First-principles data

Compound	Case	Theory	Remark	log10(r(Cu(111))/r(fluorinated HfO2)) at 150 °C	log10(r(Cu(111))/r(fluorinated HfO2)) at 250 °C
bare Cu(111) vs. amorphous HfO2 with 6.7 F per nm²	initial uptake of tetrakis(ethylmethylamido)hafnium with no inhibitor, precursor pressure of 10 Pa	transition-state theory on r²SCAN+rVV10 (no better than guessing on published processes)	this method missed its lab check on sticking probabilities; first steps on ideal surfaces, not a film's selectivity; one patch of a glass that a learned potential made; the slab has a lower form; this approach missed its lab check on selectivity; uptake on Cu(111) may be too high; uptake on fluorinated HfO2 may be too high	0.0	0.0